Simulation summary

Within r²SCAN, InAs (space group F-43m) doped with 5.6×10²⁰ cm⁻³ Zr occupying 3.12% of the In sublattice (periodic array of neutral dopants, at the undoped r2SCAN+rVV10 lattice, a competing form, site symmetry -43m) (remark: not checked against measurements) is found to have an energy relative to the favoured configuration with site symmetry 222 of 0.05 eV, an average Zr nearest-neighbor distance of 2.623 angstrom, a magnitude of the Zr off-centring from the lattice site of 0.00 angstrom and a magnetic moment per impurity atom of 0.91 Bohr magnetons.